| compound | symmetry | system | method | strong-absorption onset (α = 10 μm⁻¹) [eV] | reflectance (589 nm) [%] | refractive index at a wavelength of 589 nm | imaginary part of the refractive index at 589 nm | refractive index at a wavelength of 193 nm | imaginary part of the refractive index at 193 nm |
|---|---|---|---|---|---|---|---|---|---|
| Bi2YInO6 | Pc | - | HSE06 | 4.465 | 15.22 | 2.279 | 0.000 | 2.420 | 1.424 |
| HP3-silicon(IV) sulfide | - | tungsten replacing silicon, 1 in 8 | OFR2 | 2.542 | 23.12 | 2.850 | 0.072 | 2.294 | 1.775 |